Computed values

EuHBr (P4/nmm) was studied in HISS, where its calculated max. energy gap near E_F equals 2.843 eV, its calculated energy separation between the highest filled and lowest empty states equals 2.843 eV and its maximum spin magnetic moment on a single atom equals 6.829 Bohr magnetons.

A neutral cobalt vacancy in TiCoSn (P6_3/mmc) (36 atoms/cell) was studied in HSE12, where its average DOS within approximately ±0.4 eV of the Fermi level equals 0.484 states/eV per atom.

an ordered W0.25Mo0.75Ru(11-20) slab (P-6m2) (5.5 Å thick film) was studied in r2SCAN, where its average DOS within approximately ±0.2 eV of the Fermi level equals 1.018 states/eV per atom.

In substituting for Ti in TiS2 (I41/amd) (1 in 8) was studied in PBEsol, where its unit-cell parameter a equals 6.870 Å, its unit cell dimension c equals 9.794 Å, its mean distance between the dopant and its 6 nearest neighbours equals 2.595 Å and its atomic volume change ΔΩ/Ω_0 equals 3.664 %.

TaSn2S4Se2 (Cm) was studied in HSE06+D3(BJ), where its average DOS within approximately ±0.2 eV of the Fermi level equals 0.163 states/eV per atom.

Within r2SCAN, Hf6PdGa2 (P-62m) is found to have a unit-cell parameter a of 7.834 Å, a unit cell dimension c of 3.349 Å, a density of 12.28 g/cm^3, a nearest-neighbor distance averaged over all atoms of 2.810 Å and a shortest interatomic contact of 2.681 Å.

The (100) surface of Rb2NbO3F (I4mm) (6.0 Å film) was studied in HSE06, where its surface formation energy equals 0.63 J m-2.

Within DD-RSH-CAM, silver replacing zinc (site 1 of 2) in BeZn3O4 (Pmn2_1) (on 1 of 12 sublattice sites) (remark: doubtful) is found to have a calculated max. energy gap near E_F of 2.666 eV.

A neutral aluminum interstitial in ordered Sc0.2Al0.8N (I-4m2) (vs. pure elements, 50 atoms/cell) was studied in r²SCAN+D3(BJ)-ATM (remark: doubtful: it includes the strain energy of another functional's geometry), where its E_form equals 5.42 eV.

Fluorine replacing oxygen (next to 3 Lu) in La2LuScO6 (P-6m2) (on 1 of 24 sublattice sites) was studied in r²SCAN+D3(BJ)-ATM (remark: doubtful: the cell, or its vacuum, may be too small for this result), where its substitutional energy equals 0.85 eV.

Within r²SCAN+rVV10, hafnium replacing antimony (next to 6 Te) in GeSb4STe6 (P-3m1) (on 1 of 12 sublattice sites) is found to have a unit-cell parameter a of 4.239 Å, a unit cell dimension c of 23.36 Å, a mean distance between the dopant and its 6 nearest neighbours of 2.909 Å and an atomic volume change ΔΩ/Ω_0 of 0.218 %.

A film with its surfaces parallel to the (10-10) planes of Sr2RhGa6 (approximately 10 Å thick, indexed in the ordered unit cell, with Al on the outermost Ga sites) was studied in r2SCAN, where its work function Φ equals 2.72 eV.

Within r2SCAN, a neutral zinc vacancy (next to 12 Zn) in AgZn4 (I4/mmm) (supercell size: 25 atoms, chemical potential limit: Ag-rich) (remark: doubtful) is found to have an E_form of 0.36 eV.

MoAl12 (Im-3) was studied in LDA, where its average DOS within approximately ±0.4 eV of the Fermi level equals 0.336 states/eV per atom.

A neutral barium vacancy (6-fold site) in Ba2SrCr2O8 (R3m) (vs. pure elements, 26 atoms/cell) was studied in PBEsol, where its E_form equals 5.07 eV.

A neutral selenium-on-lead antisite in PbCd3SSe3 (Pmm2) (32 atoms/cell) was studied in r2SCAN, where its mean outward relaxation of the nearest neighbours around the defect equals -0.023 Å and its maximum change in position of a host atom equals 0.787 Å.

Within SevenNet-0 (machine-learned potential), zinc replacing indium (next to 4 As) in In5As3S3 (Pm) (on 1 of 15 sublattice sites) is found to have a substitutional energy of -0.19 eV.

Within PBEsol, a neutral sulfur vacancy (site 4 of 8) in Hf2TiSnS8 (P3m1) (36 atoms/cell) (remark: doubtful: the moment doesn't fit the electron count, so bands are partly filled on this k-mesh) is found to have a net μ_spin per cell of 1.805 Bohr magnetons and a maximum spin magnetic moment on a single atom of 0.686 Bohr magnetons.

HgZn2Te3 (Cc) was studied in Stillinger-Weber (force field) (remark: without LO-TO splitting), where its maximum zone-center phonon frequency (no LO-TO splitting) equals 271 cm-1.

A sheet of Mn2SSe2 (R-3m) (2 layers) was studied in rVV10, where its magnetization M equals 1.52 Bohr magnetons per atom.

A neutral manganese vacancy (site 2 of 2) in C14 NbMn2 (supercell size: 36 atoms, chemical potential limit: Nb-rich) was studied in SCAN (remark: doubtful: it includes the strain energy of another functional's geometry), where its E_form equals 2.16 eV.

Within r²SCAN+rVV10, a Ti2Ni(100) slab (I4/mmm) (13.4 Å thick film) is found to have a calculated band gap of 0.00 eV.

Within AM05, molybdenum replacing tantalum in Na2LiTaS4 (P-42m) (on 1 of 4 sublattice sites) is found to have a substitutional energy of 2.32 eV.

Within OFR2, ordered InAs0.375Sb0.625 (R3m) is found to have a calculated energy separation between the highest filled and lowest empty states of 0.000 eV.

a CdZn4S3Te2(010) slab (Imm2) (6.1 Å thick film) was studied in r2SCAN, where its E_vac − E_CBM equals 3.75 eV.

Within r²SCAN+D3(BJ), a Sc3AuO6(100) slab (P-1) (6.4 Å thick film) is found to have a calculated band gap of 2.60 eV.

Lead replacing thallium in KTlI2 (R-3m) (on 1 of 7 sublattice sites) was studied in MS-PBEl (remark: doubtful: it includes the strain energy of another functional's geometry), where its substitutional energy equals 1.94 eV.

Within PBEsol+DMFT, iron replacing cobalt in L12 CoPt3 (on 1 of 8 sublattice sites) is found to have a largest local d moment surviving at long times in the paramagnet of 2.878 Bohr magnetons and a max. d-shell μ_inst of 3.031 Bohr magnetons.

Within HSE06+D3(BJ), La2GeBr2 (P-3m1) is found to have a calculated max. energy gap near E_F of 0.688 eV and a calculated energy separation between the highest filled and lowest empty states of 0.688 eV.

a MgInBr3(010) slab (Pnma) (7.8 Å thick film) was studied in SOGGA, where its calculated band gap equals 3.23 eV.

Within r2SCAN, Ni3Si4 (C2/m) is found to have a formation enthalpy of -0.36 eV per atom.

Within PBEsol, tin replacing vanadium (12-fold site) in V3B2 (P4/mbm) (on 1 of 18 sublattice sites) is found to have an average DOS within approximately ±0.4 eV of the Fermi level of 0.408 states/eV per atom.